α-quartz SiO₂(0001) with 9.7 geminal silanols per nm², then OH replaced by Cl at 9.7 per nm², recoil ejection of OSiCl3 from the surface, kick along the outward normal to the group OSiCl3 as a whole, which has 1 O-Si bond to the surface and whose O lies 2.95 Å below the highest atom, 1.44 nm² cell at 0 K, one trajectory after a recoil of 21.11 eV by r2SCAN molecular dynamics -> pull-back force on OSiCl₃ at 9.9 fs 4.99 eV/Å, pull-back force on OSiCl₃ at 20.25 fs 6.01 eV/Å, pull-back force on OSiCl₃ at 32.58 fs 7.42 eV/Å, pull-back force on OSiCl₃ at 45.79 fs 6.34 eV/Å, pull-back force on OSiCl₃ at 63.01 fs 2.07 eV/Å, pull-back force on OSiCl₃ at 82.93 fs 2.95 eV/Å